| Compound | Symmetry | Case | Method | Remark | Result |
|---|---|---|---|---|---|
| beta-silicon nitride | P63/m | Ti–H defect pair (Ti_Si–H_i), charge -2, spin 1/2, about Cs symmetry, nucleus: Ti with 1 H at 1.78 Å and 4 N at 1.93 to 2.07 Å, part of the defect and with the most spin | HSE | transition-metal guests' couplings missed their lab check; much of the isotropic part may be the PAW potential's error; the orbital term is left out, and may be large | ⁴⁷Ti Fermi contact term a_iso 39.2 MHz |
| P21/c ZrO2 with 6.25% of the cations replaced by Ge | - | on a (001) polar-phase template at +1% epitaxial strain, in its own energetically favored orientation, one Zr30Ge2O64 quasirandom configuration | HSE06 on r2SCAN+rVV10 geometries | not checked against measurements | calculated E_gap (counting any defect levels) 5.24 eV |
| reaction AlH(Me-amd)* → Al(Me-amd)* + H* on Al-terminated RuAl(100) | - | Me-amd: N,N'-dimethylacetamidinate | harmonic transition-state theory on optB88-vdW//rev-vdW-DF2 | the same calculation in rev-vdW-DF2 missed its lab check on barriers | log10 k_fwd (s⁻¹) at 200 °C 3.8; log10 k_fwd (s⁻¹) at 300 °C 5.5; log10 k_fwd (s⁻¹) at 400 °C 6.7; 300 °C reverse rate constant per site at unit coverages, log10(k/s⁻¹) 8.3 |
| low-density non-crystalline InGaZnO4 (mass density 5.53 g/cm³) | - | O atom (neighbours Zn at 1.95 Å (which has 3 O), Zn at 1.95 Å (4 O), In at 2.08 Å (5 O); 3.38 Å from the defect) at an O vacancy (charge 0; the missing O was bonded to 1 In, 1 Ga and 2 Zn; nearest metals In at 1.9 Å, Zn at 2.0 Å, Zn at 2.2 Å, Ga at 2.3 Å and Zn at 3.6 Å) | HSE06 on r2SCAN geometries | such values missed their lab check; a learned potential made the glass | ¹⁷O quadrupolar coupling constant C_Q 4.48 MHz; asymmetry parameter η of the electric field gradient tensor 0.58 |
| zinc-blende-type GaN alloyed with Yb at a cation fraction of 25% | - | fully relaxed Ga36Yb12N48 supercell, one special quasi-random structure | GGA-PBEsol | not checked against measurements | ΔE vs. wurtzite (B4) 62.9 meV per formula unit |
| antipolar orthorhombic (Pbca) Hf0.5Zr0.5O2 with Ga on 6.25% of the cation sites and compensating vacancies on 1.56% of the O sites | - | clamped to the polar phase's (111) plane at -1% biaxial strain, in its own lowest orientation, one quasi-random Hf15Zr15Ga2O63 cell | GGA-PBEsol | not checked against measurements | relative energy with respect to the ferroelectric Pca2_1 film -4.6 meV per formula unit |
| hydroxylated α-cristobalite SiO2(101) (4.9 OH/nm², single silanols) | - | etch step (*O)3ZrF + H2O(g) → (*O)2ZrF(OH)···*OH (H2O adding across the Zr-O back bond; Zr in place of the reacting Si atom), supercell cross-section 1.63 nm² | transition-state theory on HSE06-D3(BJ)//r2SCAN+rVV10 with a CCSD(T) cluster correction | r2SCAN+rVV10 missed its lab check on barriers | log10(r/s⁻¹) for barrier crossing per vacant site from the gas at 1 Torr and 250 °C 3.5; log10(r/s⁻¹) for barrier crossing per vacant site from the gas at 1 Torr and 600 °C 3.0; decadic logarithm of the barrier-crossing rate constant in s⁻¹ from the adsorbed state at 25 °C -1.2; decadic logarithm of the barrier-crossing rate constant in s⁻¹ from the adsorbed state at 250 °C 4.9; decadic logarithm of the barrier-crossing rate constant in s⁻¹ from the adsorbed state at 600 °C 8.2 |
| Al3V | I4/mmm | Al vacancy, D022 structure | r²SCAN | this method missed its lab check on diffusion in compounds; uses lower magnetic states in which it wasn't relaxed | in-plane migration energy E_m (⊥ c) 0.79 eV; activation enthalpy of diffusion perpendicular to c, ΔH_f + ΔH_m, at stoichiometry and 300 °C 2.75 eV; diffusion barrier within the basal plane with the lowest metastable state along the pathway as the energy zero 0.56 eV; migration barrier along c 1.26 eV; Q∥c (formation plus migration), stoichiometric crystal at 300 °C 3.22 eV |
| non-crystalline In–Ga–Zn oxide with [In]:[Ga]:[Zn] = 4:2:3 | - | O atom (bonded to 2 Ga and 2 Zn; 2.99 Å from the defect) at an O vacancy holding one H (charge +1; as H on metal; the missing O was bonded to 1 In, 1 Ga and 2 Zn; nearest metals Zn at 1.9 Å, Zn at 2.0 Å, Ga at 2.9 Å, Ga at 3.0 Å and In at 3.7 Å) | HSE06 on r2SCAN geometries | such values missed their lab check; a learned potential made the glass; includes a lasting rearrangement of the glass; the sign means little, as η is near 1 | ¹⁷O quadrupolar coupling constant C_Q 2.67 MHz |
| TiH(CH3)Cl2(ads) → Ti(CH3)Cl2(ads) + H(ads) on Al-terminated Al3Ti(110) | - | - | harmonic transition-state theory on optB88-vdW//rev-vdW-DF2 | the same calculation in rev-vdW-DF2 missed its lab check on barriers | log10 k_fwd (s⁻¹) at 200 °C 5.5; log10 k_fwd (s⁻¹) at 300 °C 7.0; log10 k_fwd (s⁻¹) at 400 °C 8.1; 300 °C reverse rate constant per site at unit coverages, log10(k/s⁻¹) 10.2 |
| a free-standing (001) film of 6 cation layers cut from monoclinic (P21/c) ZrO2 | - | with 2 × (O replaced by NH) on each face per 27 Å² cell | r2SCAN+rVV10 | not checked against measurements | mean Bader charge of the cations in cation layer 1, counted inward from the surface and averaged over the two faces 2.53 e; mean Bader charge of the cations in cation layer 2, counted inward from the surface and averaged over the two faces 2.64 e; mean Bader charge of the cations in cation layer 3, counted inward from the surface and averaged over the two faces 2.67 e |
| bare W(110) versus amorphous Si3N4 with 4.3 NH2 and 4.3 NH per nm² | - | initial uptake of WCl5 after the inhibitor bis(dimethylamino)dimethylsilane (100 Pa; a full layer wherever it stays), precursor at 10 Pa | transition-state theory on optB88-vdW//r2SCAN+rVV10 (no better than guessing on published processes) | r2SCAN+rVV10 missed its lab check on sticking probabilities; first steps on ideal surfaces, not a film's selectivity; one patch of a glass that a learned potential made; the slab has a lower form; this approach missed its lab check on selectivity; uptake on W(110) is rough | log10 of the ratio of the uptake rate on W(110) to that on Si3N4 at 250 °C 0.0; log10 of the ratio of the uptake rate on W(110) to that on Si3N4 at 400 °C 0.0; log10 of the ratio of the uptake rate on W(110) to that on Si3N4 at 550 °C 0.0 |
| clean Cu(111) surface | - | surface Cu atom (bonded to H and 9 Cu; 0.1 Å above the adsorbate-free surface's top heavy atom; one of 3 alike) beside the adsorbed product of the step aniline → NHPh* + H* (aniline dissociates at a bond to H), adsorption density 1.14 nm⁻² | r2SCAN on r2SCAN+rVV10 geometries | the product may have lower forms | Bader charge on Cu in the ground state 0.06 e; QTAIM charge of Cu in the presence of the core hole, including the hole's charge 0.55 e; range (max − min) of Cu 2p3/2 shifts over like atoms in the initial-state approximation 0.06 eV |
| interstitial molecular O2 in amorphous indium zinc oxide (In:Zn = 1:2) | - | cavity-adjacent position occupied in the 0 charge state by spin-triplet O2, both O atoms uncoordinated by metal | DD-PBE0 | a learned potential made the glass; not checked against measurements, and a related check on crystals missed; one site in one model | transition level ε(-2/0) measured down from the CBM 0.93 eV; transition level ε(-1/0) measured down from the CBM 0.84 eV; transition level ε(-2/-1) measured down from the CBM 1.02 eV |
| amorphous SiN:H network in which H makes up 20% of the atoms (Si44N62H26 cell) | - | reaction Si-H + HF → Si-F + H2 of one molecule with one Si-H bond, one representative bond, length 1.49 Å, reacting Si center with 1 H and 3 N neighbors, departing H with 1 Si | transition-state theory on r2SCAN+rVV10 | not checked against measurements; the glass is a bond-switching model; no tunnelling or back reaction | log10(A/s⁻¹) at 25 °C (ZPE term included in A) 14.2; log10 of the rate constant in s⁻¹ from the pre-reaction complex at 400 °C -0.9; base-10 logarithm of the per-bond reaction rate in s⁻¹ under equilibrium with the gas phase (p = 1 bar, T = 400 °C) -4.0; log10(A/s⁻¹) at 400 °C (ZPE term included in A) 13.3; log10 of the rate constant in s⁻¹ from the pre-reaction complex at 900 °C 4.9; base-10 logarithm of the per-bond reaction rate in s⁻¹ under equilibrium with the gas phase (p = 1 bar, T = 900 °C) 0.4 |
| elementary step CH2CHCHCH2* + O* → CH2CHCCH2* + OH* on Ru(10-15) | - | - | r2SCAN+rVV10//rev-vdW-DF2 | not checked against measurements | ΔE of reaction with adsorbates at infinite separation 0.65 eV |
| zinc-blende indium(III) phosphide | - | native P interstitial (P_i), charge +2, spin 1/2, about C3v symmetry, nucleus: P with 3 P at 2.34 Å and 3 In at 2.91 Å, part of the defect and with the most spin | HSE | this charge is never the stable one; the isotropic part lacks core polarization | ³¹P principal hyperfine coupling constant (smallest in magnitude) 311 MHz; ³¹P principal hyperfine coupling constant (intermediate in magnitude) 311 MHz; ³¹P HFC A_zz (principal value of largest magnitude) 860 MHz |
| adsorbed NbBr5 on Si-terminated NbSi2(10-12) | - | - | r2SCAN+rVV10//rev-vdW-DF2 | the same calculation in rev-vdW-DF2 missed its lab check on binding energies; some starts fell apart, so it may be short-lived | Gibbs adsorption energy within the harmonic approximation at 200 °C and 10 Pa -1.53 eV; Gibbs adsorption energy within the harmonic approximation at 300 °C and 10 Pa -1.24 eV; Gibbs adsorption energy within the harmonic approximation at 400 °C and 10 Pa -0.96 eV |
| interstitial B at the (101)[010] symmetric tilt grain boundary in θ-CuAl2 | - | one solute atom per 0.92 nm² | r²SCAN | not checked against measurements; a lower structure of the clean boundary exists | ΔW_sep per solute atom (Rice-Wang), solute at the most stable site of either fracture surface, negative for embrittlement 0.00 eV; solute-induced change in work of separation, with the solute at its most stable site on either fracture surface 0.00 J/m²; surface segregation energy from an interstitial site in bulk CuAl2, solute at its most stable site on either fracture surface (negative if bound) -0.40 eV |
| subsurface interstitial O under the Si-terminated Mo3Si(110) surface | - | the most weakly bound atom of an adsorbed layer of 4.4 O atoms/nm² (3 per cell), with the others left on the surface, most stable site up to 2.15 Å deep | RPBE on rescaled rev-vdW-DF2 geometries | the same calculation in rev-vdW-DF2 missed its lab check on pure metals; a host atom moved far off its site | relative energy (on-surface oxygen taken as zero) 1.89 eV |
| surface reaction Mo(NH)(OH)(ads) → Mo(NH)(ads) + OH(ads) on Mo/N-terminated β-Mo2N(001) | - | - | r2SCAN+rVV10//rev-vdW-DF2 | this method puts whole depositions too far uphill; the program warned about an electronic state | ΔE of reaction with adsorbates at infinite separation 1.46 eV |
| monoclinic hafnium dioxide | P21/c | Hf-site As (As_Hf), charge 0, spin 1/2, about C1 symmetry, nucleus: O with 3 Hf at 2.09 to 2.20 Å and 1 As at 2.40 Å, 2.4 Å from the atom with the most spin | DD-PBE0 on HSE06 geometries | this charge is never the stable one | ¹⁷O Fermi contact term -26.8 MHz; anisotropic part b of the ¹⁷O hyperfine interaction (A∥ = a_iso + 2b) -9.79 MHz; e²qQ/h for ¹⁷O -1.90 MHz; atomic spin population (Voronoi partitioning) 0.064 electrons |
| OH-terminated amorphous TiO2 (4.1 OH nm⁻²) | - | reaction O-H* + MoO2Cl2 → O-MoO2Cl* + HCl at a full inhibitor layer of butylphosphonic acid (bound by BuPO3H2 + OH* → PC4H10O3* + H2O; 3.4 per nm²), less one molecule per cell,, simulation cell cross-section 1.46 nm² | optB88-vdW//r2SCAN+rVV10 | not checked against measurements; a lower path may exist; an unconfirmed saddle; one patch of a glass that a learned potential made; the reference layer relaxed to a lower form | ΔE‡ relative to the separated reactants 0.34 eV; energy barrier with respect to the adsorbed state 1.24 eV; increase in TS energy caused by the inhibitor, relative to the uninhibited surface, each at its best site 1.11 eV |
| rock salt Al0.75Sc0.25N with Zn on 18.8% of the cation sites and compensating vacancies on 6.25% of the N sites | - | stress-free, one quasi-random Al27Sc12Zn9N45 cell | DFT-LDA | not checked against measurements | cell parameter a 4.188 angstrom |